Calculated properties

r²SCAN run on SrPd2Ga3 [P6/mmm], neutral Sr vacancy, 36-atom cell finished: avg. 1NN radial relaxation around the defect (+ outward, − inward) = -0.029 Å, largest displacement of a host atom = 0.136 Å
r²SCAN run on orthorhombic Co1 Ni3 Si8 [Fmmm, No. 69], neutral Co antisite on the Si site, supercell size: 24 atoms finished: avg. 1NN radial relaxation around the defect (+ outward, − inward) = 0.090 Å, largest displacement of a host atom = 0.106 Å
HSE06 run on In2Al3PAs4 [I-4m2], Sb substituting for As (site 1 of 2), 1 in 12 (remark: doubtful: it includes the strain energy of another functional's geometry) finished: substitution energy = 0.71 eV
r²SCAN run on hexagonal Co1 Fe2 Mn1(11-20) surface [P-6m2, No. 187], thickness t = 4.9 Å (remark: doubtful) finished: work function Φ = 3.94 eV
r2SCAN+SOC run on orthorhombic Rh3 W1(100) surface [Pmmn, No. 59], thickness t = 4.3 Å (remark: doubtful: it includes the strain energy of another functional's geometry) finished: γ_surf = 2.55 J/m^2
HSE06 run on tetragonal Fe1 Hf4 Pt1(101) surface [P4/mcc, No. 124], thickness t = 6.3 Å (remark: doubtful: it includes the strain energy of another functional's geometry) finished: γ_surf = 1.97 J/m^2
SevenNet-0 (machine-learned potential) run on rhombohedral Co3 Ni3 Ru1(11-20) surface [R3m, No. 160], thickness t = 3.8 Å finished: γ_surf = 2.45 J/m^2
rVV10 run on WMo2ReSe8 [Pm], sheet, 3 layers finished: calculated band gap = 0.00 eV
LDA run on SnTe3 [P4/nmm], (110) surface, 9.3 Å film finished: γ_surf = 0.31 J/m^2
LDA run on orthorhombic Al1 As2 Ga1 In4 Sb4 [C222, No. 21] (remark: doubtful: it includes the strain energy of another functional's geometry) finished: enthalpy of mixing ΔH_mix from the F222 end members In2AlAsSb2 and In2GaAsSb2 = -0.405 meV per atom
GFN1-xTB (tight binding) run on tetragonal Hg1 Pb4 Se4 Te1 [I4mm, No. 107] finished: volume per atom = 26.4 Å3/atom
MACE-MPA-0 (machine-learned potential) run on Ti4SnBiN2 [P-6m2], (11-20) surface, 8.0 Å film finished: γ_surf = 1.23 J/m^2